Computed values

compound, case, functional, remark, absolute vacuum-level difference between the two surfaces [eV]
vacuum-separated Hf0.5Zr0.5O2 (111) slab containing 5 cation layers and constructed from the monoclinic structure (space group P21/c), "alternating Hf and Zr planes, 1 × (2 N substituted for 3 O) per 49 Å² cell on each surface", LDA on r2SCAN+rVV10 geometries, not checked against measurements, 0.04
a free-standing (111) film of 5 cation layers cut from cubic (Fm-3m) ZrO2, with 1 HF taken up on each face per 45 Å² cell, PBEsol on r2SCAN+rVV10 geometries, "not checked against measurements; the film left that phase as it relaxed, and what it became depends on the search; sensitive to the arrangement of H", 0.00
unsupported (111) thin film of brookite-phase TiO2 with 4 cation layers, "Miller indices referred to a 9.2 × 5.4 × 5.1 Å cell, 4 H2O adsorbed per 74 Å² surface cell on each side", r2SCAN on r2SCAN+rVV10 geometries, not checked against measurements; sensitive to the arrangement of H, 0.00